SrGeBr6 (space group Fm-3m) was studied in DFT-PBEsol, where its elastic stiffness constant C11 equals 51.52 GPa, its elastic stiffness constant C12 equals 4.83 GPa and its elastic stiffness constant C44 equals 0.21 GPa. BaFeSb2O6 (space group R3) was studied in MACE-MPA-0 (machine-learned potential), where its elastic stiffness constant C11 equals 50.90 GPa, its elastic stiffness constant C12 equals 70.40 GPa, its elastic stiffness constant C13 equals 20.01 GPa, its elastic stiffness constant C33 equals 45.39 GPa and its elastic stiffness constant C44 equals 8.82 GPa. Within MACE-MPA-0 (machine-learned potential), Zr3TiSe (space group Pm-3m) is found to have an elastic stiffness constant C11 of 208.2 GPa, an elastic stiffness constant C12 of 33.12 GPa and an elastic stiffness constant C44 of -0.81 GPa. Ti2Cr2C3 (space group R-3m) was studied in DFT-PBEsol (remark: doubtful: the cell is unstable against strain in DFT), where its elastic stiffness constant C11 equals 408.4 GPa, its elastic stiffness constant C12 equals 161.5 GPa, its elastic stiffness constant C13 equals 131.4 GPa, its elastic stiffness constant C33 equals 349.6 GPa and its elastic stiffness constant C44 equals -29.45 GPa. TiVSi (space group P4/nmm) was studied in DFT-PBEsol (remark: doubtful: the cell is unstable against strain in DFT), where its elastic stiffness constant C11 equals 187.7 GPa, its elastic stiffness constant C12 equals 216.2 GPa, its elastic stiffness constant C13 equals 91.25 GPa, its elastic stiffness constant C33 equals 369.4 GPa and its elastic stiffness constant C44 equals 99.92 GPa. Hg2Li2SrP2 (space group R-3m) was studied in MACE-MPA-0 (machine-learned potential), where its elastic stiffness constant C11 equals 71.58 GPa, its elastic stiffness constant C12 equals 30.74 GPa, its elastic stiffness constant C13 equals 35.86 GPa, its elastic stiffness constant C33 equals 57.08 GPa and its elastic stiffness constant C44 equals -26.75 GPa. Within DFT-PBEsol, Pb3In2O5Se (space group P4/mmm) (remark: doubtful: the cell is unstable against strain in DFT) is found to have an elastic stiffness constant C11 of 153.7 GPa, an elastic stiffness constant C12 of 123.7 GPa, an elastic stiffness constant C13 of 69.41 GPa, an elastic stiffness constant C33 of 99.07 GPa and an elastic stiffness constant C44 of -45.43 GPa. CoAu2In2 (space group P-3m1) was studied in PET-OMat-S (machine-learned potential), where its elastic stiffness constant C11 equals 84.57 GPa, its elastic stiffness constant C12 equals 82.71 GPa, its elastic stiffness constant C13 equals 50.27 GPa, its elastic stiffness constant C33 equals 116.6 GPa and its elastic stiffness constant C44 equals 16.39 GPa. ZrWGe (space group P4/nmm) was studied in MACE-MPA-0 (machine-learned potential), where its elastic stiffness constant C11 equals 241.6 GPa, its elastic stiffness constant C12 equals 247.4 GPa, its elastic stiffness constant C13 equals 70.47 GPa, its elastic stiffness constant C33 equals 303.3 GPa and its elastic stiffness constant C44 equals 82.31 GPa. PdPtCu4Zn6 (space group I4/mmm) was studied in PET-OMat-S (machine-learned potential), where its elastic stiffness constant C11 equals 198.8 GPa, its elastic stiffness constant C12 equals 49.50 GPa, its elastic stiffness constant C13 equals 120.5 GPa, its elastic stiffness constant C33 equals 130.9 GPa and its elastic stiffness constant C44 equals 76.48 GPa. Within PET-OMat-S (machine-learned potential), CrCu2Pd (space group Fm-3m) (remark: not the ground state) is found to have an elastic stiffness constant C11 of 135.1 GPa, an elastic stiffness constant C12 of 147.0 GPa and an elastic stiffness constant C44 of 84.07 GPa. ZrSi5C6 (space group P-4m2) was studied in GFN1-xTB (tight binding) (remark: doubtful: the cell is unstable against strain in DFT), where its elastic stiffness constant C11 equals 368.4 GPa, its elastic stiffness constant C12 equals 59.18 GPa, its elastic stiffness constant C13 equals 127.6 GPa, its elastic stiffness constant C33 equals 260.2 GPa and its elastic stiffness constant C44 equals -22.72 GPa. Ba3ScCo2O9 (space group P-3m1) was studied in CHGNet 0.3.0 (machine-learned potential), where its elastic stiffness constant C11 equals 48.11 GPa, its elastic stiffness constant C12 equals 192.9 GPa, its elastic stiffness constant C13 equals 70.85 GPa, its elastic stiffness constant C33 equals 179.6 GPa and its elastic stiffness constant C44 equals -136.2 GPa. PdZn7 (space group Fm-3m) was studied in SevenNet-0 (machine-learned potential), where its elastic stiffness constant C11 equals 94.84 GPa, its elastic stiffness constant C12 equals 75.96 GPa and its elastic stiffness constant C44 equals -8.57 GPa. Within rVV10, ZrTeBrI (space group R3m) (remark: doubtful: the cell is unstable against strain in DFT) is found to have an elastic stiffness constant C11 of 30.72 GPa, an elastic stiffness constant C12 of 86.11 GPa, an elastic stiffness constant C13 of 14.78 GPa, an elastic stiffness constant C33 of 25.81 GPa and an elastic stiffness constant C44 of 6.04 GPa. Within SevenNet-0 (machine-learned potential), V10FeCo (space group I4/mmm) is found to have an elastic stiffness constant C11 of 204.8 GPa, an elastic stiffness constant C12 of 183.7 GPa, an elastic stiffness constant C13 of 149.3 GPa, an elastic stiffness constant C33 of 251.3 GPa and an elastic stiffness constant C44 of -59.13 GPa. LiLaO2 (space group P4/nmm) (on the lattice of LiYO2) was studied in DFT-PBEsol, where its elastic stiffness constant C11 equals 242.4 GPa, its elastic stiffness constant C12 equals 147.8 GPa, its elastic stiffness constant C13 equals 131.5 GPa, its elastic stiffness constant C33 equals 284.8 GPa and its elastic stiffness constant C44 equals -91.93 GPa. Within DFT-PBEsol, Li3GaTe4 (space group I-42m) (remark: doubtful: the cell is unstable against strain in DFT) is found to have an elastic stiffness constant C11 of 27.28 GPa, an elastic stiffness constant C12 of 21.66 GPa, an elastic stiffness constant C13 of 19.13 GPa, an elastic stiffness constant C33 of 52.89 GPa and an elastic stiffness constant C44 of 2.27 GPa. CeSn (space group I4_1/amd) was studied in MACE-MPA-0 (machine-learned potential), where its elastic stiffness constant C11 equals 86.04 GPa, its elastic stiffness constant C12 equals 93.92 GPa, its elastic stiffness constant C13 equals 8.26 GPa, its elastic stiffness constant C33 equals 76.25 GPa and its elastic stiffness constant C44 equals -37.86 GPa. BaCu4Sb2 (space group R-3m) was studied in PET-MAD-S 1.6 (machine-learned potential), where its elastic stiffness constant C11 equals 75.23 GPa, its elastic stiffness constant C12 equals 92.59 GPa, its elastic stiffness constant C13 equals 39.74 GPa, its elastic stiffness constant C33 equals 112.7 GPa and its elastic stiffness constant C44 equals -541.7 GPa. Within PET-OMat-S (machine-learned potential), PbCdTe2 (space group R3m) is found to have an elastic stiffness constant C11 of 32.14 GPa, an elastic stiffness constant C12 of 20.96 GPa, an elastic stiffness constant C13 of 20.42 GPa, an elastic stiffness constant C33 of 39.64 GPa and an elastic stiffness constant C44 of -3.92 GPa. Sn4S7Te (space group P3m1) (at the lattice parameters of W4S7Te) was studied in rVV10, where its elastic stiffness constant C11 equals 180.9 GPa, its elastic stiffness constant C12 equals 80.28 GPa, its elastic stiffness constant C13 equals 79.72 GPa, its elastic stiffness constant C33 equals -13.97 GPa and its elastic stiffness constant C44 equals -3.49 GPa. Within PET-OMat-S (machine-learned potential), Pt8Ge (space group I4/mmm) is found to have an elastic stiffness constant C11 of 314.8 GPa, an elastic stiffness constant C12 of 161.3 GPa, an elastic stiffness constant C13 of 205.4 GPa, an elastic stiffness constant C33 of 247.7 GPa and an elastic stiffness constant C44 of 40.89 GPa. MgBr2 (space group Fm-3m) was studied in DFT-r2SCAN (remark: doubtful: the cell is unstable against strain in DFT), where its elastic stiffness constant C11 equals 123.2 GPa, its elastic stiffness constant C12 equals 2.70 GPa and its elastic stiffness constant C44 equals -18.03 GPa. Within DFT-r2SCAN, Sc2V3Fe (space group P63/mmc) (remark: doubtful: the cell is unstable against strain in DFT) is found to have an elastic stiffness constant C11 of 170.0 GPa, an elastic stiffness constant C12 of 119.1 GPa, an elastic stiffness constant C13 of 110.9 GPa, an elastic stiffness constant C33 of 155.9 GPa and an elastic stiffness constant C44 of -271.4 GPa. In2Ga5 (space group R-3m) was studied in PET-OMAD-S (machine-learned potential), where its elastic stiffness constant C11 equals 56.09 GPa, its elastic stiffness constant C12 equals 49.20 GPa, its elastic stiffness constant C13 equals 44.24 GPa, its elastic stiffness constant C33 equals 43.32 GPa and its elastic stiffness constant C44 equals 10.36 GPa. Ta8Pb (space group I4/mmm) was studied in DFT-r2SCAN (remark: doubtful: the cell is unstable against strain in DFT), where its elastic stiffness constant C11 equals 175.5 GPa, its elastic stiffness constant C12 equals 210.7 GPa, its elastic stiffness constant C13 equals 158.3 GPa, its elastic stiffness constant C33 equals 245.9 GPa and its elastic stiffness constant C44 equals 83.80 GPa. Within r2SCAN+D3(BJ), zinc-blende PbTe (space group F-43m) (remark: doubtful: the cell is unstable against strain in DFT) is found to have an elastic stiffness constant C11 of 31.57 GPa, an elastic stiffness constant C12 of 30.69 GPa and an elastic stiffness constant C44 of -7.64 GPa. NbAg3 (space group Fm-3m) was studied in MACE-MPA-0 (machine-learned potential), where its elastic stiffness constant C11 equals 100.3 GPa, its elastic stiffness constant C12 equals 102.5 GPa and its elastic stiffness constant C44 equals 80.64 GPa. Zn8Pb (space group I4/mmm) was studied in SevenNet-l3i5 (machine-learned potential), where its elastic stiffness constant C11 equals 31.72 GPa, its elastic stiffness constant C12 equals 99.10 GPa, its elastic stiffness constant C13 equals 51.43 GPa, its elastic stiffness constant C33 equals 76.26 GPa and its elastic stiffness constant C44 equals -11.85 GPa. Within DFT-PBEsol, KIn3As2Se2 (space group P-4m2) (remark: doubtful: the cell is unstable against strain in DFT) is found to have an elastic stiffness constant C11 of 67.66 GPa, an elastic stiffness constant C12 of 13.17 GPa, an elastic stiffness constant C13 of 28.67 GPa, an elastic stiffness constant C33 of 60.86 GPa and an elastic stiffness constant C44 of -15.94 GPa. MoAg4 (space group I4/mmm) was studied in PET-MAD-S 1.6 (machine-learned potential), where its elastic stiffness constant C11 equals 231.9 GPa, its elastic stiffness constant C12 equals 65.28 GPa, its elastic stiffness constant C13 equals 88.16 GPa, its elastic stiffness constant C33 equals 119.4 GPa and its elastic stiffness constant C44 equals 33.84 GPa.